DFT results

HSE06 gives a Mg interstitial in 4H-silicon carbide in P63mc, No. 186 (polytype 4H, total charge Q = +2) (remark: from a small supercell, whose images affect the defect strongly) a minimum principal value of the onsite force-constant tensor Φii of the magnesium atom of 17.8 eV/Å², an on-site force constant of Mg along the intermediate principal axis of 26.1 eV/Å² and a maximum principal value of the onsite force-constant tensor Φii of the magnesium atom of 26.1 eV/Å². HSE06 gives Mg on In's site in ZnInGaO4 in R3m (ordered model, charge -1) a minimum principal value of the onsite force-constant tensor Φii of the magnesium atom of 5.8 eV/Å², an on-site force constant of Mg along the intermediate principal axis of 9.1 eV/Å² and a maximum principal value of the onsite force-constant tensor Φii of the magnesium atom of 9.1 eV/Å².